Task: estimate the r2SCAN+rVV10 result for a neutral Se vacancy (site 2 of 5) in TaW3Se5Te3 [P3m1] (48-atom cell) (remark: doubtful: the cells may differ in a second way, such as a distortion that only some of them made, so their differences needn't come from the stated change).
Answer: DOS within ~0.4 eV of E<sub>F</sub> 0.257 states/eV per atom

Q: What does HSE06 hybrid DFT give for neutral Zr on the Ag site in ZrAgCu [No. 187] (36-atom host supercell)?
A: The DOS within ~0.4 eV of E<sub>F</sub> is 0.588 states/eV per atom.

Task: estimate the HSE12s result for a Hf atom occupying a Ti lattice site in γ-CuTi-type TiAg (on 1 of 16 sublattice sites).
Answer: DOS within ~0.4 eV of E<sub>F</sub> 0.336 states/eV per atom

Task: estimate the optB88-vdW result for Bi substituting for Si in Y5Si3 [P63/mcm] (1 in 12).
Answer: DOS within ~0.4 eV of E<sub>F</sub> 0.678 states/eV per atom

Task: estimate the DFT-LDA result for neutral Cu on the Ge site in copper germanide (Cu<sub>3</sub>Ge) [No. 194] (24-atom host supercell).
Answer: DOS within ~0.4 eV of E<sub>F</sub> 0.294 states/eV per atom

Task: estimate the MS2 result for cubic Laves phase YCo<sub>2</sub>.
Answer: DOS within ~0.4 eV of E<sub>F</sub> 0.812 states/eV per atom, spin polarisation in the vicinity of the Fermi level -4.24 % and maximum local spin moment 0.963 μ_B

Task: estimate the OFR2 result for Au<sub>2</sub>Si [No. 225].
Answer: DOS within ~0.4 eV of E<sub>F</sub> 0.376 states/eV per atom

Task: estimate the GGA-PBEsol result for delafossite PdCoO<sub>2</sub> [No. 166].
Answer: DOS within ~0.4 eV of E<sub>F</sub> 0.330 states/eV per atom

Q: What does SOGGA11 give for La<sub>2</sub>Au<sub>4</sub>Ga<sub>3</sub>Si [No. 115]?
A: The DOS within ~0.4 eV of E<sub>F</sub> is 0.491 states/eV per atom.

Task: estimate the vdW-DF3-opt2 result for a Mn atom occupying a Ni lattice site in Cr3Si-type V<sub>3</sub>Ni (on 1 of 8 sublattice sites).
Answer: DOS within ~0.4 eV of E<sub>F</sub> 1.232 states/eV per atom

Q: What does r2SCAN-L give for a neutral Au monovacancy (12-fold site) in PtAu<sub>3</sub>In<sub>2</sub> [No. 12] (36-atom host supercell)?
A: The DOS within ~0.4 eV of E<sub>F</sub> is 0.335 states/eV per atom.

Task: estimate the HSE06 hybrid DFT result for B substituting for N (site 4 of 5) in HfZr6C2N5 [Imm2] (1 in 10).
Answer: DOS within ~0.4 eV of E<sub>F</sub> 0.222 states/eV per atom